DFT results

Q: What does PBEsol give for Sn3PbS3Se (Cm) (remark: doubtful: the cell and its end members may not have kept one structure)?
A: The energy of mixing from Pb4S3Se and Sn4S3Se in the C2/m structure is 2.182 meV/atom.

Q: What does AM05 give for Sn₂Pb₂S₃Se (No. 8) (remark: doubtful: the cell and its end members may not have kept one structure)?
A: The energy of mixing from Pb4S3Se and Sn4S3Se in the C2/m structure is 4.205 meV/atom.